Relaxed structures from a DFT study of a Si vacancy near the interface of HfO2/SiO2 on Si(110)

They can include metastable forms and reference structures, such as a clean host or a free molecule. Learned potentials proposed many of the starting structures, and made any amorphous part.

A periodic cell (H4Hf34O130Si121), relaxed in r2SCAN:
289
Lattice="10.8885 0 0 0 11.549 0 -0.6497 0.8591 35.8661" pbc="T T T"
Si 8.103 6.146 0.198
Si 6.739 8.127 0.235
Si 6.93 4.027 0.25
Si 8.011 10.12 0.404
Si 6.637 0.484 0.54
Si 2.674 2.271 0.502
Si 1.163 4.102 0.504
Si 8.312 2.112 0.577
Si 1.563 0.203 0.821
Si 4.001 6.161 1.955
Si 0.113 8.214 2
Si 5.156 8.252 2.028
Si 9.501 6.263 2.146
Si 3.634 10.266 2.083
Si 5.486 4.286 2.179
Si 9.455 10.025 2.292
Si 5.24 0.428 2.381
Si 4.038 2.43 2.381
Si 10.776 4.285 2.423
Si -0.04 0.376 2.51
Si 9.53 2.32 2.51
Si 2.678 6.186 4.033
Si 6.574 8.151 4.031
Si 8.074 6.28 4.07
Si 1.286 8.11 4.076
Si 6.706 0.379 4.228
Si 6.762 4.313 4.158
Si 2.633 10.036 4.209
Si 8.054 9.989 4.192
Si 8.041 2.327 4.295
Si 2.619 2.366 4.265
Si 1.286 4.303 4.283
Si 1.299 0.403 4.377
Si 3.977 6.171 6.043
Si -0.07 8.085 6.049
Si 5.341 8.084 6.048
Si 5.352 0.385 6.142
Si 4.018 2.336 6.141
Si 5.373 4.272 6.084
Si 9.392 6.214 6.057
Si 4.002 10.005 6.125
Si 9.412 9.986 6.131
Si 10.749 0.394 6.195
Si 9.412 2.334 6.209
Si 10.763 4.281 6.177
Si 1.277 0.367 8.043
Si 2.628 2.311 8.05
Si 6.693 4.235 8.041
Si 2.637 6.135 8.027
Si 8.053 6.164 8
Si 1.28 8.071 8.002
Si 6.662 8.058 7.996
Si 6.694 0.373 8.067
Si 8.048 2.31 8.127
Si 1.252 4.231 8.108
Si 2.636 9.992 8.055
Si 8.034 9.971 8.058
Si -0.14 0.328 9.885
Si 9.464 6.146 9.882
Si 5.296 8.032 9.925
Si -0.081 8.064 9.931
Si 5.315 0.352 9.976
Si 3.938 2.29 10.009
Si 9.452 2.272 10.033
Si 5.357 4.182 9.99
Si 3.959 6.081 10.013
Si 3.957 9.973 10.028
Si 9.402 9.959 9.976
Si -0.111 4.221 10.056
Si 1.169 0.309 11.771
Si 2.413 2.298 11.845
Si 6.891 4.148 11.812
Si 8.134 6.119 11.782
Si 6.74 7.997 11.764
Si 6.708 0.345 11.866
Si 1.291 7.998 11.855
Si 8.074 9.941 11.943
Si 8.151 2.18 12.001
Si 2.588 6.066 11.979
Si 2.575 9.971 11.978
Si 1.069 4.195 12.122
Si 5.407 4.207 13.546
Si 5.195 0.546 13.632
Si 3.869 2.448 13.601
Si 5.415 8.094 13.667
Si -0.086 11.789 13.724
Si 4.093 6.106 13.812
Si 9.325 6.086 13.794
Si -0.03 7.868 13.765
Si 4.148 10.024 13.768
Si 9.527 9.767 13.85
Si 9.26 1.972 14.137
Si 10.478 4.072 14.158
O 1.278 11.884 14.706
H 5.908 0.844 14.879
H 8.333 6.322 14.882
O 6.403 8.371 14.95
O 3.307 2.881 15.127
O 5.653 4.054 15.222
O 0.884 7.853 15.169
O 3.529 5.575 15.309
O 8.797 9.385 15.293
O 8.284 1.529 15.428
O 3.901 9.784 15.394
O 0.289 4.277 15.669
Si 4.122 4.125 15.861
Si 7.311 9.266 15.932
O 6.867 10.825 16.086
Si 1.268 11.549 16.276
O 0.446 10.163 16.419
Si 7.635 0.612 16.628
Si 0.954 8.634 16.574
Si 3.472 9.94 16.922
O 0.495 1.157 17.03
O 2.704 11.371 16.987
Si -0.107 4.51 17.209
O 2.453 8.693 17.188
O 9.424 5.39 17.363
O 7.213 8.524 17.352
O 6.536 1.418 17.532
O 4.047 3.978 17.453
O -0.014 7.999 17.677
O 8.791 11.657 17.655
O 10.42 3.174 18.044
O 1.089 5.24 18.027
O 4.552 9.927 18.13
Si 0.466 1.928 18.424
O 7.055 5.878 18.62
Si 8.644 5.743 18.713
O 1.931 2.302 19.027
Si 6.508 1.778 19.121
O 8.99 7.32 19.159
Hf 6.851 7.919 19.166
Si 10.494 7.985 19.228
O 7.314 3.136 19.361
Hf 3.645 3.681 19.36
Hf 9.113 11.113 19.507
Si 1.254 5.526 19.636
O -0.119 1.009 19.663
O 4.774 7.875 19.663
Si 4.229 9.452 19.672
O 4.994 2.028 19.75
O 2.838 5.552 19.896
O 7.712 9.599 19.896
O 7.247 0.583 19.987
O 0.588 6.969 20.006
O 10.382 9.425 19.963
O 8.986 4.973 20.098
O 2.729 9.755 20.135
O 0.568 4.34 20.492
O 5.022 4.739 20.508
Hf 6.992 4.513 20.743
O 5.224 10.083 20.778
O 6.696 6.685 21.005
Hf 1.604 1.434 21.097
O 2.993 2.921 21.167
Hf 4.472 6.589 21.416
O 9.038 11.259 21.549
Hf 6.909 10.731 21.627
O 3.168 11.981 21.782
Hf 10.081 4.62 21.936
Hf 4.576 2.046 22.008
O 3.07 7.909 22.02
O 0.717 11.147 22.006
O 6.379 3.003 22.064
O 9.542 7.4 22.096
Hf 2.487 9.947 22.149
Hf 9.996 9.382 22.226
O 8.062 4.982 22.544
O 7.792 9.17 22.599
O 9.442 2.823 22.695
O 5.64 11.95 22.663
O 3.392 5.519 22.818
Hf 7.716 7.092 22.799
O 1.017 2.086 22.876
O 0.511 5.498 22.997
O 0.94 8.732 22.96
O 5.591 7.354 23.104
Hf 10.124 0.821 23.243
Hf 1.774 6.928 23.463
O 3.734 2.796 23.76
Hf 7.563 2.84 23.756
O 3.788 9.963 23.766
O 8.214 0.915 23.884
O 9.78 10.416 23.907
O 5.944 4.601 24.422
Hf 3.978 4.746 24.549
Hf 4.862 8.423 24.637
O 6.299 10.05 24.643
Hf 4.989 11.6 24.626
O 6.026 1.81 24.822
Hf 1.902 2.179 24.803
O 8.283 6.713 24.752
O 3.306 7.084 24.845
O 0.151 1.07 25.047
O 3.143 0.652 25.323
O 2.036 4.159 25.292
O 0.649 6.689 25.368
Hf 8.291 10.408 25.417
O 7.938 3.441 25.653
Hf 7.104 5.365 25.988
O 5.809 6.979 25.996
Hf 9.769 7.254 26.105
O 9.839 9.158 26.06
O 8.791 11.919 26.51
O 4.518 9.162 26.631
O 3.823 5.318 26.654
O 5.345 11.706 26.711
Hf 6.435 2.248 26.768
Hf 1.684 5.543 26.837
O 1.587 1.903 26.953
O 7.395 9.565 27.022
Hf -0.152 11.968 27.065
O 4.352 2.422 27.221
O 8.543 6.018 27.3
O 6.158 4.193 27.352
O 1.661 10.73 27.377
Hf 4.407 7.243 27.456
Hf 3.245 12.186 27.476
O 0.109 4.488 27.582
O 2.395 7.449 27.592
O -0.154 7.22 27.953
Hf 5.82 10.063 27.96
Hf 1 8.916 28.168
Hf 4.369 4.039 28.439
O -0.501 1.653 28.496
O 2.426 4.374 28.484
O 10.274 10.37 28.489
O 6.684 1.752 28.645
Hf 1.015 2.872 28.779
Hf 9.711 5.489 28.93
O 5.388 8.36 28.941
O 4.85 5.938 29.01
O 4.258 11.237 29.084
O 2.543 1.566 29.367
O 7.741 11.165 29.46
O 8.242 4.359 29.671
Si 9.225 10.488 29.724
Si 7.127 1.047 30.004
O 1.585 8.796 29.981
O 0.17 4.238 30.14
O 8.817 8.994 30.072
O 4.558 3.1 30.317
O 9.635 6.628 30.548
Hf 5.277 7.059 30.635
Hf 3.943 0.818 30.731
O 8.231 1.949 30.751
O 9.943 11.316 30.905
O 5.885 12.289 30.99
Si 8.105 3.547 31.053
Si 8.662 7.769 31.103
O 7.124 7.302 31.177
Si 2.261 8.204 31.337
O 3.858 8.242 31.264
O 0.341 2.116 31.467
Si -0.017 3.713 31.674
Si 5.099 3.888 31.668
O 4.708 5.432 31.667
O 1.754 6.695 31.665
O 6.707 3.788 31.812
Si -0.365 12.288 32.043
O 9.324 3.911 32.081
O 3.199 11.339 32.339
O 9.082 8.367 32.546
O 1.749 9.095 32.566
O 1.007 4.433 32.696
O 4.391 2.986 32.833
O 0.727 11.481 32.867
Si 1.26 6.013 33.046
O 9.438 1.189 33.136
Si 1.996 10.567 33.174
O -0.17 6.587 33.522
Si 9.666 7.745 33.896
O 2.311 6.293 34.278
Si 4.442 3.076 34.456
Si 9.355 1.031 34.734
O -0.46 8.927 34.698
O 8.47 7.107 34.77
H 5.319 9.041 34.818
O 1.897 10.165 34.813
O 5.266 4.423 34.87
O 5.145 1.724 35.014
O 2.915 3.147 34.977
O 8.374 11.316 35.003
O 8.736 2.43 35.287
H -0.449 4.744 35.255
O -0.058 12.285 35.377
Si 0.894 9.052 35.609
Si 1.88 6.83 35.828

A periodic cell (H4Hf34O130Si121, charge +1, net moment 1 μB), relaxed in r2SCAN:
289
Lattice="10.8885 0 0 0 11.549 0 -0.6497 0.8591 35.8661" pbc="T T T"
O 10.688 7.734 0.047
Si 6.71 7.863 0.107
Si 7.758 10.022 0.131
Si 2.711 9.828 0.164
Si 8.04 5.897 0.286
Si 1.227 0.043 0.447
Si 6.371 0.388 0.404
Si 8.093 1.948 0.418
Si 6.847 3.911 0.376
Si 0.959 3.755 0.453
Si 2.5 2.022 0.635
Si 10.449 7.843 1.729
Si 4.008 5.678 1.956
Si 5.309 7.72 2.034
Si 9.211 9.843 2.079
Si 3.94 9.656 2.161
Si 9.426 1.999 2.325
Si 5.432 3.849 2.291
Si 9.239 5.908 2.286
Si 5.22 0.058 2.364
Si 10.772 0.079 2.364
Si 3.942 2.002 2.445
Si 10.622 4.012 2.38
Si 1.126 7.785 3.764
Si 2.556 5.862 3.92
Si 6.572 7.773 4.069
Si 2.545 9.65 4.072
Si 7.977 9.685 4.101
Si 8.026 1.989 4.217
Si 6.691 3.92 4.239
Si 1.182 3.974 4.214
Si 7.96 5.893 4.22
Si 1.229 11.596 4.237
Si 6.657 11.625 4.202
Si 2.506 2.029 4.276
Si 10.759 7.783 5.889
Si 3.873 5.884 5.958
Si 5.248 7.79 6.016
Si 3.892 9.698 6.039
Si 9.352 9.68 6.033
Si 3.912 2.026 6.144
Si 9.386 2.014 6.136
Si 5.252 3.961 6.09
Si 9.36 5.898 6.092
Si 5.253 11.633 6.082
Si 10.715 11.612 6.103
Si 10.716 3.97 6.152
Si 1.206 7.809 7.894
Si 7.981 2.037 8.045
Si 6.62 3.969 8.012
Si 2.567 5.877 7.968
Si 7.981 5.901 7.998
Si 6.585 7.794 7.961
Si 2.569 9.722 7.999
Si 7.969 9.701 7.975
Si 1.21 11.638 7.984
Si 6.618 11.648 7.997
Si 2.551 2.033 8.053
Si 1.198 3.963 8.082
Si 10.676 11.645 9.823
Si 9.397 5.921 9.868
Si -0.145 7.837 9.856
Si 5.236 7.805 9.905
Si 9.333 9.727 9.905
Si 5.258 11.666 9.923
Si 9.383 2.044 9.967
Si 3.883 2.056 9.994
Si -0.177 3.994 10.023
Si 5.295 3.955 9.963
Si 3.895 5.858 9.96
Si 3.892 9.741 9.979
Si 1.101 11.666 11.715
Si 2.355 2.1 11.826
Si 6.838 3.957 11.774
Si 8.078 5.934 11.77
Si 1.217 7.806 11.808
Si 6.681 7.808 11.751
Si 6.656 11.696 11.803
Si 8.093 1.991 11.946
Si 2.53 5.881 11.933
Si 8.023 9.749 11.888
Si 2.504 9.776 11.929
Si 1.014 4.006 12.093
Si 5.355 4.037 13.503
Si 5.143 0.368 13.563
Si 3.818 2.275 13.582
Si 5.371 7.952 13.668
Si 4.079 9.863 13.725
Si -0.146 11.672 13.675
Si 4.053 5.947 13.765
Si 9.269 5.956 13.781
Si -0.091 7.747 13.754
Si 9.471 9.649 13.811
Si 9.204 1.853 14.098
Si 10.424 3.951 14.146
O 1.219 11.842 14.643
H 5.899 0.613 14.792
H 8.269 6.176 14.865
O 6.341 8.306 14.948
O 3.274 2.715 15.111
O 5.611 3.902 15.174
O 3.472 5.411 15.247
O 0.819 7.786 15.161
O 8.727 9.316 15.253
O 8.232 1.437 15.391
O 3.849 9.672 15.358
O 0.216 4.206 15.657
Si 4.084 3.978 15.824
Si 7.255 9.207 15.931
O 6.829 10.768 16.128
Si 1.24 11.525 16.22
O 0.412 10.141 16.356
Si 0.901 8.609 16.549
Si 7.609 0.562 16.637
Si 3.431 9.89 16.887
O 2.688 11.334 16.9
O 0.505 1.145 16.998
Si -0.157 4.488 17.199
O 2.395 8.663 17.176
O 4.031 3.894 17.415
O 9.378 5.375 17.365
O 7.178 8.474 17.354
O 6.545 1.42 17.538
O 8.788 11.628 17.644
O -0.075 8.023 17.671
O 10.4 3.152 18.041
O 1.034 5.247 17.998
O 4.507 9.914 18.098
Si 0.478 1.92 18.394
Si 8.635 5.76 18.729
O 7.042 5.889 18.679
O 1.932 2.323 19.007
Si 6.521 1.817 19.121
O 8.978 7.339 19.173
Hf 6.852 7.947 19.201
Si 10.478 8.013 19.233
Hf 3.653 3.736 19.345
O 7.309 3.184 19.367
Hf 9.124 11.14 19.51
O -0.102 1.004 19.638
Si 1.241 5.549 19.602
O 4.776 7.93 19.694
Si 4.223 9.506 19.666
O 5.011 2.077 19.762
O 2.83 5.583 19.819
O 7.711 9.629 19.91
O 7.266 0.626 19.985
O 0.586 6.996 19.987
O 10.378 9.45 19.976
O 8.997 5.005 20.118
O 2.728 9.825 20.141
O 0.573 4.388 20.505
O 5.018 4.805 20.52
Hf 6.996 4.574 20.753
O 5.224 10.164 20.753
Hf 1.611 1.487 21.074
O 2.991 2.984 21.133
O 6.703 6.75 21.055
Hf 4.503 6.672 21.449
Hf 6.91 10.787 21.627
O 9.035 11.307 21.551
O 3.177 12.063 21.816
Hf 4.589 2.15 21.983
Hf 10.099 4.698 21.956
O 3.093 7.992 22.047
O 0.724 11.229 22.001
O 6.388 3.099 22.102
O 9.54 7.46 22.129
Hf 2.483 10.025 22.153
Hf 9.99 9.453 22.254
O 8.072 5.053 22.564
O 7.798 9.24 22.649
O 5.66 12.054 22.641
O 9.443 2.913 22.724
O 1.009 2.201 22.824
O 3.41 5.605 22.816
Hf 7.736 7.139 22.869
O 0.527 5.575 23.04
O 0.945 8.806 22.96
Hf 10.139 0.912 23.244
O 5.606 7.429 23.155
Hf 1.786 7.013 23.486
O 3.766 2.941 23.734
Hf 7.582 2.946 23.792
O 3.762 10.045 23.795
O 8.224 0.996 23.898
O 9.818 10.529 23.914
O 6.001 4.718 24.518
Hf 4.035 4.885 24.554
O 6.258 10.178 24.641
Hf 4.921 11.72 24.564
Hf 1.883 2.373 24.736
Hf 4.88 8.531 24.673
O 8.353 6.715 24.817
O 6.054 1.904 24.859
O 3.334 7.135 24.873
O 0.168 1.221 25.032
O 3.084 0.852 25.253
O 2.116 4.347 25.305
O 0.692 6.879 25.426
Hf 8.263 10.588 25.386
O 7.973 3.535 25.696
O 9.659 9.239 26.012
Hf 7.168 5.458 26.097
O 5.889 7.129 26.058
Hf 9.79 7.37 26.189
O 8.867 12.075 26.478
O 4.522 9.286 26.65
O 5.159 11.839 26.613
O 3.955 5.47 26.709
Hf 6.457 2.31 26.792
Hf 1.795 5.752 26.831
O 1.574 2.155 26.893
O 7.36 9.947 27.08
Hf -0.143 12.137 27.073
O 4.441 2.593 27.32
Hf 3.199 0.872 27.408
O 8.564 6.211 27.43
O 1.69 10.913 27.361
O 6.314 4.231 27.514
Hf 4.513 7.425 27.534
O 0.14 4.849 27.639
O 2.469 7.594 27.654
Hf 5.741 10.352 27.943
O -0.181 7.561 28.102
Hf 1.143 9.12 28.282
O 6.811 1.232 28.437
Hf 4.432 4.294 28.448
O -0.467 1.86 28.478
O 2.473 4.626 28.516
O -0.501 10.481 28.575
Hf 1.002 3.155 28.694
O 5.449 8.616 28.988
O 4.21 11.494 29.015
Hf 9.758 5.865 29.116
O 5.024 6.154 29.088
O 2.559 1.91 29.284
O 8.148 4.913 29.884
Si 7.332 1.143 29.972
Si 9.694 10.729 30.028
O 8.206 11.337 29.97
O 1.843 9.08 30.064
O 0.102 4.426 30.168
O 8.238 2.381 30.444
O 4.637 3.399 30.364
Hf 4.092 1.239 30.532
Hf 5.53 7.377 30.684
O 9.537 9.366 30.829
O -0.155 11.681 30.834
O 6.02 0.988 30.893
O 9.767 6.866 30.872
Si 8.066 3.856 31.093
O 7.336 7.858 31.323
O 4.069 8.456 31.403
Si 2.477 8.602 31.482
Si 8.93 8.067 31.564
Si -0.043 4.022 31.745
Si 5.136 4.175 31.747
O 4.923 5.746 31.724
O 0.495 2.491 31.782
O 1.801 7.193 31.93
O 6.706 3.873 31.972
O 3.371 11.917 32.123
Si -0.069 1.018 32.159
O 9.291 4.092 32.157
O 2.069 9.645 32.639
O 0.906 4.881 32.718
O 9.348 1.095 32.836
O 4.225 3.366 32.875
Si 2.393 11.139 33.128
Si 1.357 6.352 33.209
O 9.18 8.372 33.176
O 0.989 11.939 33.205
O 0.201 6.984 34.133
O 2.592 6.208 34.294
Si 8.924 1.074 34.385
Si 4.314 3.35 34.483
Si 9.711 7.7 34.547
O 2.949 11.009 34.666
O 8.073 11.273 34.703
O 8.125 2.423 34.812
H 5.153 8.601 34.793
O 5.257 4.589 34.884
O 8.576 6.625 35.003
O 4.718 1.901 35.067
H -0.503 4.271 35.12
O -0.6 1.09 35.221
O 2.867 3.779 35.278
Si 2.348 5.564 35.768

A periodic cell (H4Hf34O130Si121, charge +1, net moment 1 μB), relaxed in r2SCAN:
289
Lattice="10.8885 0 0 0 11.549 0 -0.6497 0.8591 35.8661" pbc="T T T"
Si 6.759 7.681 0.124
Si 7.997 5.621 0.179
Si 2.743 9.843 0.18
Si 7.86 9.802 0.204
Si 6.455 0.177 0.394
Si 2.55 1.972 0.358
Si 6.664 3.723 0.42
Si 1.229 0.032 0.518
Si 8.068 1.829 0.505
Si 1.088 3.783 0.482
Si 2.124 5.882 0.463
O 1.062 7.093 0.894
Si 3.883 5.834 2.123
Si 10.836 7.506 2.097
Si 5.364 7.697 2.106
Si 9.432 9.546 2.065
Si 9.331 5.691 2.166
Si 3.964 9.615 2.179
Si 3.863 1.966 2.31
Si 5.243 3.875 2.281
Si 5.197 11.594 2.321
Si 9.426 1.829 2.387
Si 10.683 3.778 2.396
Si 10.788 11.468 2.412
Si 2.593 5.802 4.145
Si 8.007 5.783 4.125
Si 1.181 7.692 4.129
Si 6.65 7.697 4.096
Si 2.585 9.586 4.127
Si 8.074 9.577 4.066
Si 6.69 11.519 4.144
Si 2.525 1.95 4.229
Si 7.985 1.924 4.226
Si 6.636 3.871 4.186
Si 1.206 3.89 4.26
Si 1.249 11.519 4.275
Si 5.303 7.712 6.045
Si 3.952 1.941 6.099
Si 9.373 1.956 6.145
Si 5.292 3.878 6.113
Si 3.931 5.8 6.095
Si 9.36 5.808 6.07
Si 10.735 7.722 6.082
Si 3.944 9.623 6.069
Si 9.358 9.634 6.07
Si 5.308 11.546 6.062
Si 10.723 11.56 6.128
Si 10.728 3.893 6.179
Si 2.588 1.969 8.029
Si 6.645 3.894 8.038
Si 7.997 5.828 7.993
Si 1.229 7.747 8.01
Si 6.617 7.734 7.992
Si 2.592 9.664 8.018
Si 7.982 9.653 8.007
Si 1.232 11.585 7.997
Si 6.634 11.593 8.008
Si 8.006 1.971 8.075
Si 1.222 3.893 8.101
Si 2.586 5.814 8.053
Si 10.707 11.596 9.842
Si 9.422 5.861 9.866
Si -0.131 7.784 9.934
Si 5.254 7.755 9.925
Si 9.358 9.683 9.929
Si 5.271 11.619 9.93
Si 3.897 2.006 9.992
Si 9.411 1.989 9.988
Si -0.149 3.937 10.042
Si 5.312 3.899 9.984
Si 3.917 5.804 10.02
Si 3.909 9.693 9.998
Si 1.124 11.629 11.734
Si 2.379 2.06 11.837
Si 6.855 3.911 11.79
Si 8.095 5.885 11.767
Si 6.707 7.767 11.759
Si 6.671 11.658 11.809
Si 1.237 7.758 11.867
Si 2.516 9.734 11.945
Si 8.04 9.715 11.9
Si 8.11 1.949 11.958
Si 2.552 5.836 11.981
Si 1.034 3.963 12.114
Si 5.381 4 13.528
Si 5.157 0.333 13.566
Si 3.839 2.244 13.598
Si 5.393 7.923 13.668
Si 4.092 9.827 13.723
Si -0.135 11.656 13.684
Si 4.083 5.914 13.795
Si 9.277 5.923 13.784
Si -0.083 7.718 13.79
Si 9.492 9.631 13.816
Si 9.213 1.834 14.105
Si 10.442 3.927 14.151
O 1.222 11.846 14.662
H 5.918 0.562 14.795
H 8.265 6.129 14.862
O 6.364 8.309 14.943
O 3.293 2.685 15.133
O 5.637 3.86 15.203
O 0.806 7.76 15.213
O 3.507 5.385 15.284
O 8.749 9.327 15.268
O 8.234 1.436 15.404
O 3.855 9.636 15.359
O 0.235 4.199 15.666
Si 4.109 3.944 15.842
Si 7.274 9.208 15.922
O 6.843 10.762 16.161
Si 1.252 11.523 16.233
O 0.422 10.141 16.378
Si 7.605 0.571 16.647
Si 0.903 8.608 16.579
Si 3.439 9.882 16.878
O 2.708 11.33 16.893
O 0.524 1.134 17.035
Si -0.138 4.495 17.201
O 2.401 8.664 17.2
O 7.196 8.457 17.338
O 4.045 3.867 17.439
O 9.405 5.395 17.376
O 6.523 1.42 17.543
O -0.069 8.04 17.715
O 8.786 11.668 17.673
O 10.413 3.162 18.049
O 1.055 5.251 18.009
O 4.519 9.918 18.091
Si 0.483 1.929 18.414
Si 8.637 5.772 18.726
O 7.046 5.895 18.661
O 1.935 2.334 19.039
Si 6.497 1.832 19.118
O 8.967 7.351 19.195
Hf 6.85 7.964 19.171
Si 10.467 8.028 19.269
O 7.285 3.2 19.357
Hf 3.637 3.737 19.354
Hf 9.112 11.178 19.53
Si 1.238 5.555 19.613
O -0.107 1.038 19.673
O 4.773 7.959 19.699
Si 4.202 9.531 19.654
O 4.993 2.088 19.784
O 2.827 5.607 19.846
O 7.681 9.666 19.878
O 7.251 0.658 19.996
O 0.565 6.989 20.016
O 10.36 9.475 20
O 8.994 5.007 20.116
O 2.701 9.845 20.12
O 0.579 4.362 20.49
O 5.008 4.803 20.528
Hf 6.988 4.58 20.748
O 5.174 10.217 20.751
O 6.69 6.736 21.013
Hf 1.576 1.557 21.117
O 2.977 3.028 21.176
Hf 4.477 6.68 21.409
Hf 6.869 10.817 21.604
O 9.006 11.351 21.586
O 3.151 0.555 21.778
Hf 10.095 4.66 21.935
Hf 4.574 2.166 22.002
O 3.094 8.037 22.029
O 6.385 3.11 22.109
O 9.54 7.531 22.099
Hf 2.483 10.073 22.128
O 0.697 11.276 22.055
Hf 9.965 9.502 22.253
O 8.09 5.067 22.568
O 7.738 9.258 22.57
O 9.438 2.872 22.709
O 5.657 12.086 22.683
O 3.366 5.639 22.81
Hf 7.723 7.192 22.777
O 1.009 2.214 22.924
O 0.938 8.858 22.939
O 0.504 5.609 22.965
O 5.591 7.473 23.073
Hf 10.143 0.912 23.328
Hf 1.764 7.053 23.426
O 3.805 10.156 23.736
O 3.728 2.948 23.774
Hf 7.584 2.964 23.791
O 9.731 10.493 23.966
O 8.268 1.046 24.06
O 5.923 4.813 24.458
Hf 3.954 4.905 24.546
Hf 4.868 8.6 24.553
Hf 5 11.779 24.648
O 8.302 6.917 24.746
O 6.329 10.245 24.692
Hf 1.894 2.365 24.815
O 3.319 7.254 24.822
O 6.051 1.995 24.864
O 0.196 1.175 25.13
O 2.024 4.349 25.323
O 0.643 6.882 25.296
O 3.158 0.876 25.392
Hf 8.297 10.643 25.534
O 7.938 3.659 25.667
Hf 7.095 5.598 25.969
O 5.834 7.231 25.982
Hf 9.794 7.493 26.061
O 9.838 9.395 26.226
O 4.486 9.418 26.512
O 8.882 12.114 26.64
O 3.809 5.542 26.654
O 5.338 11.983 26.724
Hf 6.478 2.494 26.819
Hf 1.644 5.818 26.84
O 1.588 2.163 27.004
O 7.361 9.894 27.19
Hf -0.111 12.149 27.191
O 4.432 2.693 27.319
O 8.571 6.282 27.274
O 6.206 4.456 27.403
Hf 4.36 7.506 27.377
Hf 3.267 0.962 27.517
O 2.386 7.707 27.522
O 1.701 10.96 27.515
O 0.083 4.685 27.613
O -0.004 7.322 27.846
Hf 5.66 10.325 27.903
Hf 1.053 9.143 28.282
Hf 4.363 4.401 28.422
O -0.402 1.848 28.636
O 7.117 1.956 28.595
O 2.401 4.756 28.551
Hf 1.03 3.188 28.775
O 10.36 10.435 28.788
Hf 9.724 5.836 28.878
O 4.953 8.739 28.916
O 4.893 6.281 28.985
O 4.391 11.668 29.091
O 2.671 2.054 29.385
O 8.138 5.084 29.923
O 8.333 11.668 29.977
Si 7.53 1.506 30.085
O 1.764 9.027 30.05
O 9.724 7.283 30.219
Si 9.703 10.862 30.221
O 4.797 3.584 30.311
O 0.081 4.557 30.255
O 7.146 8.213 30.407
Hf 5.309 7.507 30.546
Hf 4.253 1.419 30.638
O 8.461 2.65 30.826
O 6.189 1.277 30.951
Si 8.631 8.146 31.015
O -0.074 11.779 30.976
Si 8.091 4.162 31.207
O 9.308 9.61 31.179
O 3.987 8.612 31.47
Si 2.394 8.758 31.526
O 4.86 5.868 31.706
Si 0.066 4.275 31.848
Si 5.177 4.311 31.754
O 0.239 2.703 31.982
O 6.774 4.213 32.106
O 1.742 7.388 32.099
O 3.494 12.031 32.17
Si -0.077 1.138 32.3
O 9.342 4.811 32.344
O 8.307 7.369 32.433
O 1.953 9.913 32.547
O 4.398 3.234 32.734
O 1.117 5.024 32.798
O 9.335 1.035 32.934
Si 2.445 11.317 33.161
Si 1.189 6.577 33.349
O 1.117 12.239 33.275
Si 9.058 6.317 33.354
O -0.374 6.877 33.663
Si 4.338 2.975 34.365
Si 8.896 0.953 34.48
O 8.221 6.029 34.667
O 1.968 6.89 34.733
O 2.988 11.051 34.676
O 8.025 11.149 34.697
O 5.068 1.604 34.848
O 2.788 2.911 34.818
H 5.162 8.501 34.833
O 8.163 2.344 34.904
O 5.055 4.305 34.956
H -0.496 4.515 35.187
O -0.638 12.387 35.304
